formula, case, functional, remark, result
"Si(NH2)2F-NHSiH3 + H3PO4 reaction in water (Si–N bond breaking, silicon nitride cluster model)", "associative attack at 1 molar etchant, with 4 more water molecules included explicitly", LC-ωPBE-D3(BJ)/SMD//B3LYP-D4, this method missed its lab check, "G(INT3, adduct) − G(separated reactants) at 25 °C -67.0 kJ/mol; ΔG of adduct intermediate IM4 with respect to the separate reactants at 25 °C -70.0 kJ/mol; ΔG(TS5) vs. separated reactants (2 H transfers, 25 °C) -62.2 kJ/mol; ΔG for forming the fifth intermediate, an adduct, from the separate reactants at 25 °C -102.4 kJ/mol; G_rel of the 6th TS (Si–N bond scission, T = 25 °C, zero at separated reactants) -58.5 kJ/mol; relative Gibbs energy of the post-reaction complex (25 °C, separated reactants as zero) -101.0 kJ/mol"
Σ55 (9-52)[11-2] symmetric tilt grain boundary in bcc W, -, r²SCAN, -, minimum W-W distance 2.44 Å
wurtzite GaN co-doped with Mg (16.7% of cation sites) and Ta (8.33% of cation sites), "cell and ions relaxed to zero stress, single Ga36Mg8Ta4N48 SQS cell", LDA, not checked against measurements, longitudinal wave velocity along the c axis at constant electric displacement 7.25 km/s
single W atom adsorbed on the Cu(100) surface at a biaxial tensile strain of 1.5%, -, r2SCAN+rVV10, this method missed its lab check on metal adatoms; functionals disagree on its spin, adsorption energy relative to the free atom (negative = bound) -3.565 eV